Compound  System  Theory  Remark  Harm. freq. [cm^-1]
α-cristobalite SiO$_2$(101) slab bearing 4.9 single silanols (≡Si-OH) per square nanometer of surface  band of the O-H stretch of hydrogen-bonded OH bonded to Si (the lower in wavenumber of 2 such; one mode per cell) at the reacting site after the step Sn-O-H* + HfCl4 → Sn-O-HfCl3* + HCl (earlier: SnCl4 binds at O-H and loses Cl as HCl, then H2O replaces the grafted group's Cl with OH, releasing HCl (three times)), cell covering 1.6 square nanometres  rev-vdW-DF2  such values missed their lab check in r2SCAN+rVV10; the product may have lower forms  3450